Computed values

With r2SCAN+rVV10, we obtain for a surface Si atom (bonded to 3 Si, and to Hf of the adsorbate; 0.2 Å above the adsorbate-free surface's top heavy atom) beside the adsorbed product of the step Si-H* + HfCp(NMe2)3 → Si-Hf(C5H5)(NMe2)2* + HNMe2 on hydrogen-passivated Si(100)-2×1 surface with a single H on every dimer atom (coverage 0.85 per nm²) (remark: the product may have lower forms) a shortest bond length Si-Si of 2.38 Å, a longest bond length Si-Si of 2.43 Å and a bond length Si-Hf (to the adsorbate) of 2.78 Å.